First-principles data

Calculations on Na4Mg4Sb3P (Cm) with BLYP yield a hole mass (harmonic mean over directions) of 0.279 m_e.

With PBE+D3(BJ), we obtain for bismuth substituting for sulfur (site 2 of 5) in Sn3S5Se (P3m1) (1/20 substitution) (remark: doubtful) a net spin moment of the cell of 0.083 μB and a largest spin moment on one atom of 0.016 μB.

With PBEsol, we obtain for Y2PCl3 (P4/mmm) a formation energy of -1.81 eV per atom.

With revPBE, we obtain for a 2D form of TaSnTe4 (P2/m) (1L) a work function of 4.87 eV.